Calculated properties

| Compound | Symmetry | Theory | Result |
|---|---|---|---|
| AuRbO | I4/mmm | r2SCAN meta-GGA | valence-band separation Ev1 − Ev2 0.66 eV |
| alpha-Tl2Te2O5 | - | r²SCAN+rVV10 | average volume per atom 17.9 Å^3/atom |